formula & space group & case & theory & remark & result \\
\hline
TiW4 & Fmmm & (001) biaxial strain, ε = -1.6% & DFT-PBEsol & - & unit-cell edge length a 3.096 Å; lattice parameter b 4.407 Å; length of lattice vector c 22.58 Å; ρ 16.89 g/cm^3; mean distance to the closest neighbouring atom 2.693 Å; shortest bond length from W to its first coordination sphere 2.693 Å \\
CdZnS2 & P3m1 & keeping the CdZnSe2 lattice & DFT-PBEsol & - & mean distance to the closest neighbouring atom 2.479 Å; average S-site bond length (4 nearest neighbors) 2.537 Å \\
L10 PtZn & - & - & DFT-PBE & without LO-TO splitting & highest phonon wavenumber at q = 0 (without LO–TO splitting) 190 cm^-1 \\
Pb2HfTiO6 & P4mm & - & SevenNet-0 (machine-learned potential) & without LO-TO splitting & highest phonon wavenumber at q = 0 (without LO–TO splitting) 737 cm^-1 \\